Computed values

| crystal | space group | theory | static dielectric constant |
|---|---|---|---|
| NiHfGe | #216 | DFT-r2SCAN | 22.1 |
| MgBiO3 | #146 | DFT-r2SCAN | 20.9 |